First-principles data

At the HSE06 level, cobalt metastannate (R-3) shows a magnetic moment per atom of 0.60 Bohr magnetons per atom.